| Formula | Symmetry | System | Functional | Remark | Result |
|---|---|---|---|---|---|
| LuGe2 | Cmcm | - | r²SCAN+rVV10, for the best-conducting or the mean polarisation | above a zero of ε1 at 3.00 eV that is too damped to count | lowest plasmon excitation energy (polarization-averaged or polarized along the best-conducting direction) 16.57 eV |
| PdBeSi | F-43m | - | DFT (r2SCAN) | - | volume per atom 14 A^3/atom |
| MgPt2ZnSn2 | I-42d | - | r²SCAN+rVV10 | - | ρ 9.96 g/cc; E<sub>compound</sub> − E<sub>competing</sub> phases 15 meV/atom; cohesive energy per atom 4.38 eV atom⁻¹; N(E<sub>F</sub>) 0.37 per eV per atom |
| SbAsO<sub>3</sub> | Pbca | - | HSE06+D3 | - | net spin moment 0.0 μB per atom |
| Cs2Pd3S4 | Fmmm | - | r²SCAN+rVV10 | without LO-TO splitting | highest optical phonon frequency at Γ 358 cm⁻¹ |
| KB<sub>2</sub>F<sub>7</sub> | C2 | - | DFT (r2SCAN) | - | ρ 2.24 g/cc; E<sub>compound</sub> − E<sub>competing</sub> phases 17 meV/atom; cohesive energy per atom 5.07 eV atom⁻¹ |
| MgHf<sub>3</sub>S<sub>6</sub> | C2/m | wavelength: 633, thickness: 10 | DFT (PBEsol) | - | smallest principal value of ħω_p 1.90 eV; second-largest principal plasma energy ħω_p as a fraction of the largest 0.99; width of the transparency window above the lowest plasmon 0.67 eV; reflectance (633 nm) 19 %; negative of the ratio of the real to the imaginary part of the permittivity at 633 nm 0.00; CIELAB L* 61 |
| BaRh2P2 | P4/mmm | - | a learned potential, which relaxed it where DFT didn't | - | average atomic volume at the MLIP-relaxed geometry 19.03 A^3/atom; ΔE<sub>f</sub> (MLIP-only relaxation) -0.858 eV atom⁻¹; energy above the convex hull after relaxation with a machine-learned potential alone 157 meV/atom |